First-principles data

Task: estimate the GGA-PBE result for As substituting for Ge in hexagonal Co$_{3}$Ti$_{3}$Ge$_{2}$Si [P$\bar{6}$2m, No. 189] (As doping level: 25%).
Answer: average DOS within approximately ±0.4 eV of the Fermi level 0.792 states/eV per atom and spin polarisation of the electronic states near the Fermi level 2.80 %